First-principles data

MgZn (No. 194), biaxial ε∥ = -2%, (0001) plane
functional: DFT-PBEsol
lattice strain perpendicular to the (0001) planes: 1.981 %

LaYB₆C₆ (No. 160), biaxial ε∥ = +2%, (0001) plane
functional: DFT-PBEsol
lattice strain perpendicular to the (0001) planes: -2.129 %

Sc₂InAlN₄ (No. 166), biaxial ε∥ = -1.2%, (0001) plane
functional: DFT-PBEsol
lattice strain perpendicular to the (0001) planes: 0.587 %

In₂Ga₂AlP₅ (No. 160), biaxial ε∥ = -1.2%, (0001) plane
functional: DFT-r2SCAN
lattice strain perpendicular to the (0001) planes: 0.610 %

SnSi₅C₆ (No. 156), biaxial ε∥ = -2.4%, (0001) plane
functional: DFT-PBE
lattice strain perpendicular to the (0001) planes: 0.552 %

Nb₃Mo₃Al₂ (No. 155), biaxial ε∥ = -2%, (0001) plane
functional: DFT-PBEsol
lattice strain perpendicular to the (0001) planes: 1.948 %

MoSSe (No. 187), biaxial ε∥ = +1%, (0001) plane
functional: PBE+D3(BJ)
lattice strain perpendicular to the (0001) planes: -0.360 %